First-principles data

Task: estimate the r2SCAN result for a Σ5(310) tungsten grain boundary with boron occupying interstitial position 1.
Answer: average segregation energy per defect -4.60 eV, grain boundary excess energy -2.24 J/m2, excess volume per unit grain boundary area 0.452 Å and resistance-area product 2.209 fΩ m²

Q: What does r²SCAN (VASP, on a learned potential's structure, mesh: 2) give for an elementary silicon diffusion step via Al–Si³⁺–O in model E of the Si(110)–SiO2 boundary (substitutional Al at the Si⁰ position, entry 2, 2.30 Å Si–Si separation, 121° Si–O–Si bond angle)?
A: The migration energy barrier is 0.28 eV.

Task: estimate the r2SCAN result for B for Si in plane 2 (site 1, with 4 Si as neighbours) at a contact of amorphous Co0.50Si0.50 on Si, sample 3.
Answer: volume increase due to the dopant -10.4 Å³, residual ΔE after dopant removal -0.022 eV and magnitude of the volume change remaining once the dopant is removed 0.59 Å³

Task: estimate the the mean of r²SCAN and BEEF-vdW result for O/V(110) at -2% strain.
Answer: adsorption energy of oxygen at a coverage of 1/4 ML -5.08 eV, E_ads(O) from 1/4 to 1/2 ML -4.40 eV, ΔE_ads(O, 1/2 → 1 ML) -3.33 eV, ΔΦ at 1/4 ML -0.21 eV, perpendicular O–substrate stretch at θ = 1/4 ML 507 1/cm and ΔE_swap of the top two layers with O adsorbed 0.00 eV atom⁻¹